Computed values

formula; space group; system; theory; result
FeNiB2; Pmc21; no spin; r2SCAN meta-GGA; "density 7.34 g/cm3; atomization energy per atom 5.63 eV atom⁻¹; electronic density of states at the Fermi level N(EF) 0.06 per eV per atom"
Ba1 Cs4 O12 U3; Im-3m, cubic; -; r2SCAN meta-GGA; "density 7.17 g/cm3; energy above the convex hull of competing phases 38 meV/atom; atomization energy per atom 5.74 eV atom⁻¹"
BaSrSbCl; Pnma; -; r2SCAN meta-GGA; "density 4.36 g/cm3; energy above the convex hull of competing phases 40 meV/atom; atomization energy per atom 3.82 eV atom⁻¹"
Hf1 Pt1 Si1; P2_1/m, monoclinic; -; r2SCAN meta-GGA; "density 13.86 g/cm3; energy above the convex hull of competing phases 9 meV/atom; atomization energy per atom 6.72 eV atom⁻¹; electronic density of states at the Fermi level N(EF) 0.24 per eV per atom"